DFT results

Calculations on an O vacancy near the interface of GeO2 on Ge(111) (3.0 Å into the amorphous GeO2 from interface 1, at a site bonded to 2 Ge) with HISS (remark: one site in one model; one charge is only metastable; not converged with the cell's size; the same calculation in HSE06 missed its lab check) yield a +2/0 CTL with respect to the VBM of Ge of -0.81 eV.